Simulation summary

Calculations on a Zn atom (neighbours O at 1.94, 2.04 and 2.06 Å; nearest metal Ga at 2.88 Å; 1.97 Å from the defect) at an O vacancy (charge +1; the missing O was bonded to 1 In, 1 Ga and 2 Zn; nearest metals Ga at 1.9 Å, Zn at 2.0 Å, Zn at 2.3 Å, In at 2.5 Å and Zn at 3.0 Å) in amorphous InGaZnO4 cooled from the melt at 3 K/ps with r2SCAN (remark: not checked against measurements; a learned potential made the glass; the isotropic part lacks core polarization; this form is never the stable one in HSE06) yield a ⁶⁷Zn isotropic hf coupling of 137 MHz, a principal value of A(⁶⁷Zn) with the smallest magnitude of 129 MHz, an intermediate-magnitude principal value of the ⁶⁷Zn hyperfine tensor of 131 MHz and a principal ⁶⁷Zn hyperfine coupling constant of largest magnitude of 149 MHz.